DFT results

Ba2TiPbO6 (P4mm)
functional: r²SCAN
remark: doubtful
hole mass (harmonic mean over directions): 1.220 m_e

HgSnN2 (P3m1)
functional: PBEsol
lattice constant a: 3.529 Å
lattice constant c: 5.985 Å
density: 8.934 g/cm³
mean distance to the nearest neighbour: 2.102 Å
shortest distance between two atoms: 2.006 Å

monoclinic tellurium (Te) (#5), at a (11-20) biaxial strain of -2%
functional: PBE+D3(BJ)
lattice constant a: 7.316 Å
lattice constant b: 4.389 Å
lattice constant c: 5.855 Å

monoclinic W₂Mo₂SeTe₇ (#6)
functional: rev-vdW-DF2
remark: doubtful
mean electron effective mass: 0.48 m_e